First-principles data

ordered Hf₀.₅Zr₀.₅O₂ (P2₁, monoclinic), oxygen-site sulfur, ordered alloy, 2a site coordinated by 2 Zr, 1 Hf and 1 O at an average distance of 2.21 Å / DD-RSH-CAM / d_NN(S–Zr) at q = -1 2.36 angstrom / distance of the S atom from the lattice site, charge -1 0.41 angstrom / d_NN(S–Zr) at q = -2 2.37 angstrom / distance of the S atom from the lattice site, charge -2 0.31 angstrom
EtCOOH adsorbed on Si(100)-(2×1), with one OH and one H on each dimer, and every OH on the same side of the row, adsorbed as the whole molecule, 0.85 per square nanometre / ωB97M-V//r2SCAN+rVV10 (remark: not checked against measurements; at best metastable, as a reacted form is lower in r2SCAN+rVV10) / E_slab+ads − E_slab − E_ads,free -0.78 eV
reduced-density amorphous InGaZnO₄ (ρ = 4.75 g cm⁻³), O atom (neighbours Zn at 1.86 Å (which has 3 O), Zn at 1.93 Å (4 O), In at 2.05 Å (5 O)), pristine, quenched model 1 / HSE06 ΔSCF on r2SCAN geometries (remark: not checked against measurements; a learned potential made the glass) / E_B(O 1s) − ⟨E_B(O 1s, defect-free film)⟩ -0.17 eV
a shorted capacitor of wurtzite Al0.67Sc0.33N (0001) between Ti-ended TiC(111) electrodes, 8 cation planes thick, ordered alloy with zigzag chains of the rarer cation, rock-salt TiC strained to fit the film, abrupt single-domain model / TASK on r2SCAN+rVV10 geometries (remark: the same calculation in r2SCAN+rVV10 missed its lab check; the electrode is strained by up to 7.1%; a band edge is near the Fermi level in r2SCAN+rVV10, so carriers may spill into the film; includes any change in the interface's bonding) / electron barrier change ΔΦ_n upon polarization switching (away from the electrode minus toward it) 0.55 eV
CH₃CC* + O* → CH₂CC* + OH* on Co(0001) / RPBE//rev-vdW-DF2 / barrier height from the separately adsorbed reactants 1.43 eV
OH/TiN(111) (Ti-terminated, clean), adsorbed as the whole molecule, 1.08 per square nanometre / r2SCAN+rVV10 (remark: the slab's magnetism is unchecked; the slab's magnetism is probably much exaggerated; at best metastable, as a reacted form is lower in r2SCAN+rVV10) / E_def(surface) 0.03 eV / adsorbate strain energy (distortion/interaction analysis) 0.01 eV / adsorbate-slab interaction energy, excluding deformation energies -5.72 eV / ΔE_c,nl on adsorption (nonlocal dispersion term) -0.12 eV / ΔZPE of adsorption 0.14 eV / harmonic wavenumber of the highest-frequency adsorbate mode 3819 cm-1
isolated Br⁰–Ta⁰ atom pair, lowest electronic state found, head-on collision, vs. center-of-mass energy / scalar-relativistic MP2 (remark: not checked against measurements; lacks spin-orbit coupling, which matters here) / distance of closest approach at 30 eV 1.427 angstrom / distance of closest approach at 100 eV 1.162 angstrom
polar orthorhombic (space group No. 29) ZrO₂ co-substituted with Ga (6.25% of cation sites) and Sc (6.25% of cation sites) plus compensating O-site vacancies (3.12% of O sites), fully relaxed, one Zr₂₈Ga₂Sc₂O₆₂ special quasirandom structure (SQS), single-domain, x_1 along the long axis and x_3 along P, with P referenced to fluorite / DFT (PBEsol) (remark: not checked against measurements; the polar phase is strongly distorted) / e31 -1.38 C/m2 / e32 -2.89 C/m2 / e15 -0.13 C/m2 / e24 1.01 C/m2
RuCl₄* + Si* → RuCl₃* + SiCl* on Ru(0001) / optB88-vdW//rev-vdW-DF2 (remark: the same calculation in rev-vdW-DF2 missed its lab check; close to its periodic image, so may depend on the cell's size) / barrier height from the separately adsorbed reactants 0.92 eV
amorphous oxide with a metal composition of In:Ga:Zn = 3:1:1, O atom (bonded to 2 In, 1 Ga and 1 Zn; 3.07 Å from the defect) at an O vacancy (charge +2; the missing O was bonded to 3 In; nearest metals In at 2.2 Å, In at 2.2 Å, In at 2.7 Å, In at 3.4 Å and In at 3.6 Å) / LAK on r2SCAN geometries (remark: such values missed their lab check; a learned potential made the glass; includes a lasting rearrangement of the glass) / oxygen-17 quadrupolar coupling C_Q -3.00 MHz
Nb substituting for Zr at the 180° domain wall on (010) in ferroelectric orthorhombic (Pca2_1) ZrO₂, locally Pbca boundary, tetragonal motif reversed, polar layers not offset, defect with charge +1 at (0, 0, 0) in the paraelectric parent cell, 54 Å² of boundary per defect, boundary motion via O ions crossing the metal-atom plane / HSE06 on r2SCAN+rVV10 geometries (remark: not checked against measurements; uncorrected for its images' field, which can attract the wall) / barrier to the wall stepping through the defect in the more favourable direction 0.790 eV / domain-wall step barrier through the defect, harder direction 0.806 eV / highest overall energy barrier for domain-wall motion past the defect in the easier direction 0.894 eV / E_a for domain-wall motion past the defect (overall, hard direction) 0.895 eV
substitutional N at the O site in a-InGaZnO with In:Ga:Zn = 5:1:3, O site originally coordinated by two Zn at 1.91 and 1.98 Å and two In at 2.16 and 2.23 Å / r2SCAN meta-GGA (remark: a learned potential made the glass; not checked against measurements, and a related check on crystals missed; one site in one model) / (+/-) defect level above the top of the valence band 0.34 eV
tantalum metal (Im-3m, cubic), La replacing Ta at the peak of the γ-surface path for a 1/2[1-11] displacement on (110) / r2SCAN meta-GGA / lanthanum Bader net charge at the nearest site to the fault plane 0.32 e / nearest-neighbor distance of La on the site nearest the fault plane 2.892 angstrom / Bader charge of La far from the fault 0.14 e / nearest-neighbor distance of La far from the fault 2.946 angstrom / defect relaxation volume away from the fault, in the bulk-like region 7.9 Å3
gas-phase dissociative electron attachment e⁻ + SiH2(nBu) → SiH2⁻ + nBu / PBE0-D3(BJ)//ωB97X-D3(BJ) (remark: not checked against measurements) / 0 K thermochemical limit for the reaction 1.51 eV
zinc-blende boron nitride, nitrogen-site carbon neighboring a missing boron atom, charge -2, atom: N with 3 B at 1.47 to 1.49 Å, 1.7 Å from the defect / r2SCAN ΔSCF (remark: such values missed their lab check) / change in nitrogen 1s binding energy from its perfect-crystal value -3.54 eV / N 1s BE shift due to initial-state effects, relative to the perfect lattice -3.37 eV / core-hole screening component of the nitrogen 1s XPS chemical shift vs. the defect-free crystal -0.17 eV
clean Cu₂O(111) surface, ordered monolayer of the sulfonic acid C10H5F17O3S (R-SO3H → RSO3* + H*, R = 1H,1H,2H,2H-perfluorodecyl, H* on a surface anion), coverage 2.15 molecules nm⁻², 2 per surface cell / BEEF-vdW on rev-vdW-DF2 geometries (remark: this kind of calculation missed its lab check; such changes were mostly too negative; a non-stoichiometric surface may be more stable; includes a rearrangement of the surface) / coating-induced work function change Δφ from the vacuum level shift under flat-band conditions 0.10 eV
decomposition CHCHCHCHCHCH* → CHCHCHCHCHC* + H* over Al-terminated γ-TiAl(110) / RPBE//rev-vdW-DF2 (remark: not checked against measurements) / energy of reaction with all species adsorbed separately -0.53 eV
Rh(111) (clean surface), C atom (bonded to H, C and S, and to Rh of the surface; one of 2 alike) of intact adsorbed thiophene, θ = 1.01 nm⁻² / RPBE ΔSCF on r2SCAN+rVV10 geometries (remark: not checked against measurements; at best metastable, as a reacted form is lower) / core-level C 1s binding-energy shift (relative to C bonded to H, C and S in gaseous thiophene, after adding the adsorbate-free surface's work function) -1.04 eV
one Sc atom on free-standing pristine monolayer 1H-WS2 / HSE06+rVV10 on r2SCAN+rVV10 geometries (remark: not checked against measurements; assumes that the spin changes freely) / penetration barrier through the sheet from the landing site 3.46 eV
the aqueous cleavage of the Si-N bond of Si(OH)3-N(SiH3)2 (a cluster model of silicon nitride) by acid hydrolysis with H3O⁺, 3 further explicit waters, etchant at 1 mol/L, associative path / ωB97M-V/C-PCM//B3LYP-D4 (remark: this method missed its lab check; the change with temperature is unreliable; ωB97M-V's Si-N barriers are far below those from measured etch rates) / log10 k (Eyring, per bond, k in s⁻¹, 80 °C, 1 M etchant) 2.9 / log10 k (Eyring, per bond, k in s⁻¹, 160 °C, 1 M etchant) 2.8
θ-aluminium oxide (C2/m, monoclinic), hydrogen at an interstitial site, charge state 0, total spin 1/2, point group approx. Cs / DD-PBE0 on HSE06 geometries (remark: this charge is never the stable one) / total spin population on the Al atoms 0.07 electrons / total spin population on the H atoms 0.55 electrons / total spin population on the O atoms 0.38 electrons
B2 PdAl (Pm-3m, cubic), (001) surface orientation, in-plane transport direction orthogonal to [100], no grain boundaries, purely diffuse surface scattering / r2SCAN + a Boltzmann size-effect model (remark: not checked against measurements; its bulk resistivity comes from a calculation that missed its lab check) / thin-film resistivity at 295 K and 5 nm thickness 17.1 μΩ·cm / thin-film resistivity at 295 K and 10 nm thickness 12.7 μΩ·cm / thin-film resistivity at 295 K and 20 nm thickness 10.1 μΩ·cm
formation of 2 H* from surface-bound H₂ on the (110) facet of Mo with N(CH₃)₂ already adsorbed at an areal density of 2.7 nm⁻², periodic surface cell of 1.12 square nanometres / r2SCAN+rVV10//rev-vdW-DF2 (remark: the same calculation in rev-vdW-DF2 missed its lab check on clean surfaces' barriers; an adsorbed state may be short-lived; the top lies below the separated reactants or products) / reaction barrier measured from the adsorbed reactant -0.02 eV
rutile GeO2 (P42/mnm), Mo on Ge's site / G0W0 from r2SCAN + r2SCAN relaxation energies (remark: less sure for a partly filled d or f shell; the host's gap may be too narrow; not converged with the cell's size; not checked against measurements) / (2+/+) defect level above the top of the valence band 1.05 eV
anatase-type TiO₂, (112) film, -2% epitaxial strain, C2/c structure / DFT-LDA (remark: not checked against measurements) / computed bandgap 2.08 eV
AlEt3 adsorbed on α-cristobalite SiO2(101) with 4.9 single silanols per nm², adsorbed as the whole molecule, 0.61 per square nanometre / ωB97M-V//r2SCAN+rVV10 (remark: the same calculation in r2SCAN+rVV10 missed its lab check; counts from the monomer, though the vapour can be largely dimers) / E_slab+ads − E_slab − E_ads,free -1.34 eV
β-silicon nitride (P6₃/m, hexagonal), silicon-site aluminum neighboring hydrogen at an interstitial site, charge 0, C1 symmetry, local vibrational mode: the 2nd highest of 5, a bend or wag of H across its bond to N / r2SCAN meta-GGA / fractional contribution of the defect's hydrogen atom to the kinetic energy of the mode 0.92 / normalized kinetic energy distribution (KED) weight in the mode for a neighboring N atom 1.06 Å away from the defect's H 0.06 / polar angle θ of the displacement relative to c (defect H) 90 °
amorphous In₂O₃, O atom (bonded to 4 In at 2.10 to 2.24 Å), pristine, quenched model 2 / r2SCAN with semicore states (remark: such values missed their lab check; a learned potential made the glass) / oxygen-17 quadrupolar coupling C_Q -2.59 MHz
iridium dioxide (P4₂/mnm, tetragonal) / optB86b-vdW on r2SCAN geometries / formation energy -0.95 eV/atom [expt.: formation enthalpy = -241.5 kJ/mol (298 K)]
iridium (Fm-3m, cubic), open [11-2] step on the (111) surface, one atomic layer in height, derived from (354) without reconstruction, steps separated by terraces of width 10.8 Å / DFT (PBEsol) (remark: the same calculation in r2SCAN+rVV10 missed its lab check) / E_step per period along the step 1412 meV / step line energy 300.6 meV/Å
the gas-phase reaction Si(OH)(OMe)3 → Si(OH)(OMe)2 + OMe / r2SCAN-D4//PBE0-D3(BJ) (remark: not checked against measurements) / bond dissociation enthalpy, ΔH_298 480.2 kJ/mol
Ta at the Σ3(111)[1-10] coherent twin boundary in fcc Cu, occupying Cu lattice sites, 1.51 solutes per nm² / LAK + Landauer transport (remark: the same calculation in r2SCAN missed its lab check on pure metals' clean boundaries; the solute hardly binds there; the solute's site lies off the boundary plane; may not be converged) / solute-induced increase in specific grain boundary resistance 0.368 fΩ m² / RA 0.394 fΩ m² / average reflection probability R 30.5 % / area-normalized Landauer conductance 0.7750 ×10¹⁵ S/m²